First-principles data

[GGA-PBEsol] Ba2Ca2Hg4BiSb3 (Cm): cell volume per atom = 30 Å³/atom
[r2SCAN meta-GGA] trigonal HfTiSi2O8 (P3): cell volume per atom = 21 Å³/atom
[r²SCAN-L] cubic Sc6In2N (Fm-3m), -1.5% biaxial strain in the (111) plane: cell volume per atom = 20 Å³/atom
[SevenNet-l3i5 (machine-learned potential)] monoclinic Ga4Al2N5P (Cm), at 6 GPa: cell volume per atom = 12 Å³/atom
[optB86b-vdW] Kr (Fm-3m), at 4.5 GPa: cell volume per atom = 31 Å³/atom
[SevenNet-l3i5 (machine-learned potential)] monoclinic SrLaO4 (C2/m), C2/m order with 64% unlike pairs: cell volume per atom = 17 Å³/atom
[PET-OMat-S+D3(BJ) (machine-learned potential)] monoclinic Sn2PtS6 (C2/m), -1% biaxial strain in the (001) plane: cell volume per atom = 20 Å³/atom
[HSEsol+SOC] hexagonal Fr2ZnCdAs2 (P-6m2), +1% biaxial strain in the (0001) plane: cell volume per atom = 33 Å³/atom
[PET-OMat-S (machine-learned potential)] orthorhombic V11Mn (Immm): cell volume per atom = 13 Å³/atom
[r2SCAN meta-GGA] cubic UPtCu4 (F-43m): cell volume per atom = 14 Å³/atom
[GGA-PBEsol] orthorhombic NbV2Ge (Ama2): cell volume per atom = 14 Å³/atom
[PET-MAD-S 1.6 (machine-learned potential)] V2CO (P63/mmc): cell volume per atom = 9 Å³/atom